Computed values

compound, case, functional, remark, product-state energy with the free molecule plus empty glass as the zero of energy (negative = more stable) [eV]
silicon-rich hydrogenated amorphous silicon nitride (SiN:H) with 13% H (modelled as Si52N56H16), "reaction Si-Si + NH3 → Si-NH2 + H-Si of one molecule with one Si-Si bond, at one 2.6 Å bond picked for a low transition state, with the attacked Si bonded to 2 N and 2 Si, and the leaving Si to 1 N and 3 Si at angles of 109°, 112° and 126° to the bond", r²SCAN on r²SCAN+rVV10 geometries, the same calculation in r2SCAN+rVV10 missed its lab check on reaction energies; the glass is a bond-switching model, -0.38